Calculated properties

Compound & Space group & Method & Bulk over shear modulus & Longitudinal sound speed [km/s] & Transverse sound speed [km/s] & Mean sound speed [km/s] & Debye temperature [K] & Minimum lattice thermal conductivity [W/(m K)] \\
\hline
MgTi2O4 & I4_1/a & r2SCAN+U & 2.48 & 8.03 & 4.11 & 4.61 & 612 & 1.8 \\